Within transition-state theory on ωB97M-V//r2SCAN+rVV10, the reaction O-H* + HfCl4 → O-HfCl3* + HCl at a full inhibitor layer of acetic acid (bound by AcOH + OH* → C2H3O2* + H2O; 6.7 per nm²), less one molecule per cell, on OH-terminated amorphous HfO2 (6.7 OH nm⁻²) (1.19 nm² cell, gas at 10 Pa) (remark: not checked against measurements; from a constrained structure, not a true saddle; one patch of a glass that a learned potential made; with estimated vibrations) is found to have a Arrhenius activation energy of the reaction from the adsorbed state (250 °C) of 1.35 eV, a log10 of the rate constant of the reaction from the adsorbed state in s⁻¹ (250 °C) of 0.1 and a log10 of the reaction probability per collision (250 °C) of -0.9.
Within rev-vdW-DF2, the band of the symmetric Ge-H stretch of GeH3 bonded to Ge (2 modes per cell) at the reacting site after the step Ge2H6(g) → GeH3* + GeH3* (at the two atoms of one dimer (bare Ge and bare Ge)) on otherwise H-covered Si(001)-2×1 (2.4 nm² cell) (remark: the product may have lower forms) is found to have a harmonic wavenumber (intensity-weighted mean) of 2037 cm-1.
An O atom (bonded to 2 In and 2 Zn; 3.12 Å from the defect) at an O vacancy holding one H (charge +1; as H on metal; the missing O was bonded to 2 In and 1 Zn; nearest metals In at 2.0 Å, In at 2.1 Å, Zn at 2.2 Å, Zn at 3.1 Å and Ga at 3.2 Å) in low-density a-InGaZnO4 model with ρ = 5.24 g·cm⁻³ was studied in LAK on r2SCAN geometries (remark: such values missed their lab check; a learned potential made the glass), where its quadrupole coupling C_Q of ¹⁷O equals -1.92 MHz.
Within r2SCAN on r2SCAN+rVV10 geometries, intact adsorbed AlMe2(OiPr) on amorphous SiO2 with a surface Si-CH3 density of 4.1 nm⁻² (coverage 0.69 per nm²) (remark: one small patch, and a learned potential made the glass) is found to have a shift of the vacuum level by the adsorbate (relative to the adsorbate-free surface) of -0.12 eV.
the reaction CCC(CH2)CO* → CH2CCC* + CO* on Ru(10-15) was studied in r2SCAN+rVV10//rev-vdW-DF2 (remark: the same calculation in rev-vdW-DF2 missed its lab check), where its activation barrier from the adsorbed reactant equals 1.02 eV.
Interstitial Si in HfSi2 (space group #63) (in an open site, not as a dumbbell, lowest such form found) was studied in RPBE + dilute-defect thermodynamics (remark: not checked against measurements), where its effective (Arrhenius) formation energy at 300 °C (stoichiometric crystal) equals 3.30 eV, its effective (Arrhenius) formation energy at 300 °C (0.2 at.% excess Hf) equals 3.87 eV and its effective (Arrhenius) formation energy at 300 °C (0.2 at.% excess Si) equals 3.01 eV.
A surface Zn atom (bonded to 5 O; 1.1 Å below the adsorbate-free surface's top heavy atom; one of 2 alike) beside intact adsorbed MeOH on hydroxylated wurtzite ZnO(0001), with 5.6 bridging OH per nm² (coverage 0.92 per nm²) was studied in r2SCAN ΔSCF on r2SCAN+rVV10 geometries (remark: the slab has an unscreened polarization field; a bond of the surface opens), where its final-state (screening) part of the Zn 2p3/2 shift (relative to the substrate's own line) equals 0.45 eV.
the gas-phase reaction MoH2Cp2 + SiH3OSiOSiH3 → MoH(SiH(OSiH3)2)Cp2 (second reactant: a molecular model of a twofold Si, which is a silylene; surface modeled: silica) was studied in transition-state theory with Eckart tunneling on r2SCAN-D4//ωB97X-D3(BJ) (remark: not checked against measurements), where its log10 of the rate constant in cm³ molecule⁻¹ s⁻¹ (100 °C, high-pressure limit) equals -13.4, its log10 of the rate constant in cm³ molecule⁻¹ s⁻¹ (200 °C, high-pressure limit) equals -13.9, its log10 of the rate constant in cm³ molecule⁻¹ s⁻¹ (300 °C, high-pressure limit) equals -14.2 and its log10 of the rate constant in cm³ molecule⁻¹ s⁻¹ (400 °C, high-pressure limit) equals -14.4.
N2H4* dissociation to 2 NH2* on Mo(110) pre-covered with 7.1 F atoms/nm² (1.12 nm² cell) was studied in optB88-vdW//rev-vdW-DF2 (remark: the same calculation in rev-vdW-DF2 missed its lab check on clean surfaces' barriers; the layer rearranges into a higher form than its reference, and a lower one may exist; any barrier to entering the layer is left out), where its energy of the transition state relative to the gas-phase reactant equals -1.37 eV.
Within r2SCAN+rVV10//rev-vdW-DF2, SiHF3 on tetragonal MoSi2(112) with Si termination (remark: the same calculation in rev-vdW-DF2 missed its lab check on binding energies) is found to have a harmonic free energy of adsorption at 10 Pa (200 °C) of 0.83 eV, a harmonic free energy of adsorption at 10 Pa (300 °C) of 1.04 eV and a harmonic free energy of adsorption at 10 Pa (400 °C) of 1.25 eV.
gaseous Co(NH2) (name: amidocobalt) was studied in ωB97M-V without VV10//ωB97X-D3(BJ) (remark: not checked against measurements; spin-contaminated), where its mean static electronic polarizability equals 8.48 Å³.
Pbcn-phase Hf0.5Zr0.5O2 with Ti substituting 6.25% of the cations (clamped to the polar phase's (001) plane at -2% biaxial strain, in its own lowest orientation, one quasi-random Hf15Zr15Ti2O64 cell) was studied in r2SCAN+rVV10 (remark: not checked against measurements), where its energy relative to the polar Pca21 film equals 27.4 meV per formula unit.
Within ωB97M-V//ωB97X-D3(BJ), gaseous GaH2(PH3) (name: dihydrido(phosphine)gallium) is found to have a change in the cation's energy on relaxing from the neutral's geometry of -0.85 eV and a change in the anion's energy on relaxing from the neutral's geometry of -0.47 eV.
The (0001) I2 intrinsic stacking fault in BeO (space group #186) (under 3% tensile strain along the plane's normal, counting the work against that constant stress) was studied in r2SCAN meta-GGA (remark: not checked against measurements), where its fault energy equals 63.3 mJ/m².